DFT results

Task: estimate the HSE12 result for a Mo_Zr center (site 1 of 3) in Zr₅HfN₆ [P6̄m2] (1 out of 20).
Answer: DOS within ~0.4 eV of EF 0.187 states/eV per atom

Q: What does WC give for SnSO₅ [C2/c]?
A: The formation energy from the elements is -1.27 eV per atom.

Q: What does r2SCAN+D3(BJ)-ATM give for Sr₂OTe [Cmcm]?
A: The mean atomic volume is 28.1 Å^3/atom.

Q: What does HSE06 give for the (100) surface of AgInS2 [Pmn21] (4.1 Å film)?
A: The calculated direct band gap is 2.588 eV.
Experiment gives bulk AgInS2 (chalcopyrite, I-42d) a band gap of 1.9 eV.

Q: What does SCAN+rVV10 give for a neutral Sn_Mn center in SnInPd₄Mn₂ [R3̄m] (vs. pure elements, 32 atoms/cell) (remark: doubtful: it includes the strain energy of another functional's geometry)?
A: The formation energy is 0.95 eV.

Q: What does r2SCAN give for the (001) surface of Au3InSb2 [I4/mmm] (8.6 Å film)?
A: The surface energy γ is 0.25 J m⁻².

Q: What does LDA give for a neutral Va_Cu center in Al₃CuAg [I4mm] (45 atoms/cell) (remark: doubtful)?
A: The DOS within ~0.4 eV of EF is 0.344 states/eV per atom.

Q: What does PET-OMat-S+D3(BJ) (machine-learned potential) give for ordered MoS₁.₅Se₀.₅ [P1]?
A: The mean atomic volume is 17.9 Å^3/atom.

Q: What does r2SCAN+rVV10 give for the PdRbF₆(112̄0) surface [R3̄m] (d_slab = 11.6 Å)?
A: The DOS within ~0.2 eV of EF is 1.390 states/eV per atom.

Task: estimate the LDA result for a neutral Hᵢ center in AuCa₂O₂Br [R3̄m] (24 atoms/cell) (remark: doubtful).
Answer: total magnetic moment per cell 0.334 μB and maximum spin magnetic moment on a single atom 0.064 μB

Q: What does PBEsol give for ordered AlAs₀.₅Sb₀.₅ [R3̄m]?
A: The DOS within ~0.2 eV of EF is 0.371 states/eV per atom, the average band velocity magnitude at EF is 8.377 10⁵ m/s, the Voigt–Reuss–Hill shear modulus is 31.50 GPa, the Young's modulus E in the Hill approximation is 83.16 GPa, the elastic modulus C11 is 122.1 GPa and the elastic modulus C12 is 52.48 GPa.

Task: estimate the r2SCAN result for Al substituting for Sn in La4Ag3Sn [I4/mmm] (1 in 4).
Answer: DOS within ~0.4 eV of EF 0.968 states/eV per atom